According to r²SCAN+rVV10, a free-standing (001) slab of polar orthorhombic (Pca21) Hf₀.₅Zr₀.₅O₂ with 2 cation layers (polar axis c, Hf and Zr in alternate planes, with 2 H2O taken up on each face per 26 Å² cell) (remark: not checked against measurements; it may have no barrier to the lower form; sensitive to the arrangement of H; only metastable; the k-mesh can miss a band edge) has an ionisation potential at the positive polar surface of 5.46 eV, an ionization energy of the negative polar surface of 5.78 eV, a P+ surface electron affinity of 0.93 eV, an E_ea (negatively polarised face) of 1.25 eV and a calculated electronic band gap (counting any surface states) of 4.53 eV. According to r²SCAN+rVV10, an unsupported 8-cation-layer ZrO₂ (011) slab cleaved from the monoclinic P21/c phase (with 1 × (3 O replaced by 2 N) on each face per 38 Å² cell) (remark: not checked against measurements; the k-mesh can miss a band edge) has a two-surface average ionization energy (IE) of 5.19 eV, an E_ea averaged over the two sides of 1.81 eV and a calculated electronic band gap (counting any surface states) of 3.38 eV.